Calculated properties

Q: What does ωB97X-D3(BJ) give for gaseous PbOF2⁻ (doublet, anion of: difluorooxolead)?
A: The harmonic frequency 1 of 6 (lowest to highest) is 132 cm-1, the harmonic frequency 2 of 6 (lowest to highest) is 141 cm-1, the harmonic frequency 3 of 6 (lowest to highest) is 155 cm-1, the harmonic frequency 4 of 6 (lowest to highest) is 420 cm-1, the harmonic frequency 5 of 6 (lowest to highest) is 425 cm-1 and the harmonic frequency 6 of 6 (lowest to highest) is 453 cm-1.

Task: estimate the a collision-limit estimate on ωB97M-V//PBE0-D3(BJ) result for the gas-phase reaction ReCp(CO)2(PH3) → ReCp(CO)2 + PH3 (remark: not checked against measurements).
Answer: log10 of the upper limit to the high-pressure-limit rate constant (s⁻¹) at 200 °C -7.3, log10 of the upper limit to the high-pressure-limit rate constant (s⁻¹) at 300 °C -2.9 and log10 of the upper limit to the high-pressure-limit rate constant (s⁻¹) at 400 °C 0.2

Q: What does DFT (r2SCAN) give for a Zn atom (bonded to 4 O; 3.51 Å from the defect) at interstitial H (charge -1; as H on metal; nearest metals Ga at 1.6 Å, Zn at 2.4 Å, Ga at 3.3 Å, Zn at 3.4 Å and Zn at 3.5 Å) in low-density a-InGaZnO4 model with ρ = 4.75 g·cm⁻³ (remark: such values missed their lab check; a learned potential made the glass; usually not the lowest form at this charge)?
A: The ⁶⁷Zn C_Q is -19.1 MHz and the electric field gradient asymmetry parameter is 0.51.

Q: What does transition-state theory on optB88-vdW//r2SCAN+rVV10 give for tricarbonyl(1,3-cyclohexadiene)ruthenium adsorbed on bare Ru(0001) slab (lateral cell area 1.01 nm², under 10 Pa of gas) (remark: not checked against measurements)?
A: The base-10 logarithm of the equilibrium fractional coverage of the intact adsorbate at 250 °C, without reactions is 0.0.

Task: estimate the one-shot HSE06 on r2SCAN+rVV10 orbitals and geometries result for a free-standing (110) film of 6 cation layers cut from tetragonal (P42/nmc) Hf0.5Zr0.5O2 (indexed on a 3.6 × 3.6 × 5.2 Å cell, Hf and Zr in alternate planes, with 1 HF taken up on each face per 26 Å² cell) (remark: not checked against measurements).
Answer: ΔE_bulk of the parent phase relative to the m-phase (P21/c) 125.9 meV per cation

Q: What does B2GP-PLYP-D3(BJ)//ωB97X-D3(BJ) give for the gas-phase dissociative electron attachment e⁻ + TaClBr → TaBr⁻ + Cl (remark: not checked against measurements; includes a large, rough spin-orbit shift; a ground state's spin is unsure)?
A: The thermochemical threshold E_th(0 K) is 3.88 eV.

Task: estimate the ωB97M-V/SMD//B3LYP-D4 result for the second transition state in the aqueous cleavage of the Si-Si bond of SiH(SiH3)2-SiH3 (a cluster model of silicon) by OH⁻ (3 further explicit waters, etchant at 1 mol/L, associative path; at this point: Si-Si breaks).
Answer: Wiberg bond index of the Si–Si bond to the leaving group 0.49, IAO atomic charge at the Si centre 0.56 e and net atomic charge of the leaving Si from IAO population analysis -0.04 e

Q: What does ωB97M-V/SMD//B3LYP-D4 give for the second transition state in the aqueous cleavage of the Si-Si bond of SiH(SiH3)2-SiH3 (a cluster model of silicon) by water (helped by NH3) (3 further explicit waters, etchant at 1 mol/L, associative path; at this point: Si-Si breaks)?
A: The Wiberg bond index of the Si–Si bond to the leaving group is 0.34, the IAO atomic charge at the Si centre is 0.55 e and the net atomic charge of the leaving Si from IAO population analysis is -0.14 e.